A neutral I vacancy defect (Vac_I) in CaInI3 in #63 (I-rich) was studied in r2SCAN+rVV10, where its formation enthalpy equals 3.11 eV.